DFT results

crystal; symmetry; functional; computed bandgap energy [eV]
Li₂SeO₄; P2₁/c, #14; r2SCAN; 5.03